Computed values

Crystal  Symmetry  Case  Theory  Remark  Result
rhombohedral yttrium oxyfluoride  -  Er incorporated on the Y sublattice  r²SCAN with HSE06 band edges  a charge may not be stable; the carriers may be the host's own; the host's gap may be too narrow; the carriers probably lie mostly on the host's atoms; 4f levels left out  transition level ε(2-/1-) measured from the VBM 6.35 eV; transition level ε(2-/1-) measured down from the CBM 0.29 eV
4H-silicon carbide  P6$_{3}$mc  Ir incorporated on the C sublattice, polytype 4H, site C(k), defect charge -1, Ir off-site after relaxation, defect density 1e20 cm^-3, scattering by free carriers excluded, direction-averaged  HSE06 (partly with r²SCAN force constants) + T-matrix and Boltzmann transport  the same calculation in r2SCAN missed its lab check on dopants that give free carriers; the defect's scattering is probably a little low; from a small supercell, whose images affect the defect strongly  thermal conductivity (lattice part, 200 K) 152 W/m-K; thermal conductivity (lattice part, 400 K) 95.4 W/m-K; thermal conductivity (lattice part, 600 K) 73.1 W/m-K
H-terminated Ge(111) (one H per surface Ge atom)  -  ordered monolayer of the alkene C12H7F17 (Ge-H* + R-CH=CH2 → Ge-CH2CH2R*, R = 1H,1H,2H,2H-perfluorodecyl), packing density 3.61 molecules/nm², 2 per supercell  r²SCAN+rVV10 on rev-vdW-DF2 geometries  not checked against measurements  per-molecule reaction energy ΔE$_{r}$ (from the uncoated surface and gaseous reactant, ΔE$_{r}$ < 0 favorable) -2.23 eV
the intermediate in the aqueous oxidation of the Si-Ge bond of Si(OH)3-Ge(SiH3)3 (a cluster model of SiGe) by peracetic acid  -  3 further explicit waters, etchant at 1 mol/L, multistep oxidation; at this point: adduct  B3LYP-D4/C-PCM  -  Si–Ge(leaving group) distance 2.429 angstrom
wurtzite GaN with 8.33% In on the cation sublattice  -  (0001) film under 0% biaxial strain, one quasirandom Ga$_{44}$In$_{4}$N$_{48}$ supercell, lowest of the unconstrained polarization-reversal paths found, 48 f.u. reversed  GGA-PBEsol  not checked against measurements  energy barrier to polarisation reversal, ΔE$_{b}$ 112.1 meV per formula unit
SiHF* on Co/Si-terminated CoSi$_{2}$(110)  -  -  optB88-vdW//rev-vdW-DF2  the same calculation in rev-vdW-DF2 missed its lab check  energy of formation from HF(g), SiH$_{4}$(g) and H$_{2}$(g) -1.79 eV
HfO2  Pca21  F on O's site next to Si on Hf's site, charge 0, spin 1/2, on the O site with 3 Hf at a mean 2.10 Å, about C1 symmetry, nucleus: O with 1 Si at 1.72 Å and 3 Hf at 2.27 to 2.33 Å, 1.72 Å from the atom with the most spin  DD-PBE0 on HSE06 geometries  this charge is never the stable one; the electron may be partly the host's own  ¹⁷O Fermi contact term -58.0 MHz; ¹⁷O anisotropic hfi parameter (A∥ − a)/2 -8.08 MHz; electric quadrupole interaction constant eQV_zz/h of O-17 -2.95 MHz; ∫(ρ↑ − ρ↓) dV over the atom's Voronoi cell 0.053 electrons
gaseous WCl4Br  -  name: bromotetrachlorotungsten  binary-encounter-Bethe (BEB) theory on G0W0 levels//ωB97X-D3(BJ)  not checked against measurements  maximum total ionisation cross section by electron impact 22.8 Å²; peak position of the electron-impact ionization cross section 67 eV
amorphous Ga$_{2}$O$_{3}$  -  Ga atom (bonded to 4 O; 2.91 Å from the defect) at interstitial H (charge -1; as a hydroxyl; nearest metals Ga at 2.5 Å, Ga at 2.5 Å, Ga at 2.8 Å, Ga at 2.9 Å and Ga at 3.1 Å)  r²SCAN  not checked against measurements; a learned potential made the glass; metals trap two of the electrons; without the cell's charged background, about 0.2 eV higher per unit of positive charge; with the core hole its sign may differ  initial-state contribution to the Ga 1s binding energy shift from the average over Ga atoms in the defect-free film -0.28 eV; initial-state chemical shift of the Ga 1s XPS binding energy from the same atom's defect-free value -0.11 eV
Ti2AlN  P63/mmc  B trapped at a vacancy of Al, B next to 6 Al and 6 Ti  r²SCAN+rVV10 on rescaled r²SCAN geometries  not checked against measurements  binding energy E$_{b}$ between the vacancy and the B interstitial (zero-point vibrations omitted, positive if binding is favourable) 1.89 eV; B–vacancy binding energy (relative to interstitial B, positive for attraction, with r2SCAN ZPE correction) 1.94 eV
hexagonal tungsten carbide (WC)  P$\bar{6}$m2  F trapped at a vacancy of W, F adjacent to 2 W and 6 C, including the cost of creating the W vacancy, relative to gas-phase F$_{2}$ and pure tungsten  PBEsol on rescaled r²SCAN geometries  not checked against measurements  E$_{sol}$ (no ZPE) 5.72 eV; E$_{sol}$ incl. r2SCAN ZPE 5.77 eV
aqueous oxidation of the Si-Sb bond of SiH2(OH)-SbH2 (a cluster model of antimony-doped silicon) by peracetic acid with HF  -  concerted oxidation pathway, 3 extra explicit waters, 1 mol L⁻¹ pre-associated etchant  LC-ωPBE-D3(BJ)/SMD//B3LYP-D4  this method missed its lab check; the change with temperature is unreliable  decadic logarithm of the Eyring–Polanyi rate per bond in s⁻¹ at 80 °C with the pre-formed etchant complex at 1 mol dm⁻³ 0.4
C$_{2}$H$_{6}$ on the fluorinated anatase TiO$_{2}$(101) surface, terminal F 5.2 nm⁻², bridging F 5.2 nm⁻²  -  non-dissociative adsorption, θ = 0.86 nm⁻²  RPBE-D3//r²SCAN+rVV10  not checked against measurements  adsorption energy E$_{ads}$ (negative = exothermic) -0.22 eV
OH-terminated α-Al$_{2}$O$_{3}$(0001) with a bridging-OH coverage of 15.3 per nm²  -  reaction O-WCl4* + H2O → O-WCl3(OH)* + HCl (co-reactant's ligand exchange; following O-H* + WCl5 → O-WCl4* + HCl; the grafted W is bonded to one O of the surface), in-plane supercell area 1.37 nm²  ωB97M-V//r²SCAN+rVV10  r2SCAN+rVV10 missed its lab check on barriers  barrier height referenced to the adsorbed state 1.01 eV; TS energy vs. separated reactants 0.30 eV; activation energy of the reverse reaction starting from the adsorbed products 0.54 eV; energetic span δE, max(E$_{j}$ − E$_{i}$) with state j after state i, desorption included 1.01 eV
the 180° domain wall on (010) in polar orthorhombic (Pca21) Hf0.889Y0.056Nb0.056O2  -  with the tetragonal pattern kept and the polar layers in register, one random arrangement of 216 sites  r²SCAN on r²SCAN+rVV10 geometries  not checked against measurements; a lower form on the path isn't counted  domain wall energy 313 mJ/m²
reactant complex (RC) of the protolysis Ta(CH$_{3}$O)$_{4}$(NH$_{2}$)(g) + NH$_{3}$(g) → Ta(CH$_{3}$O)$_{3}$(NH$_{2}$)$_{2}$(g) + CH$_{3}$OH(g)  -  singlet state  PBE0-D3(BJ)//ωB97X-D3(BJ)  not checked against measurements  enthalpy change from the free reactants at 298 K -48.8 kJ mol⁻¹